Calculated properties

Calculations on AgRh6Cr [No. 123] with PBEsol yield a ΔE_f of 0.04 eV atom⁻¹.